Calculated properties

compound; space group; system; theory; remark; result
NiAl5; -; (110) film, about 8 Å thick; GGA-PBEsol; -; work function 4.51 eV
NiNbSi2; P4/nmm; (100)-oriented surface, film thickness 8.9 Å; HSE; doubtful; work function 4.61 eV
TiCoAl; I4mm; (100) surface, 4.2 Å film; r²SCAN; -; work function 3.69 eV
UAsS; I4/mmm; -; GGA-PBEsol; -; "lattice constant a 3.819 Å; lattice constant c 15.68 Å"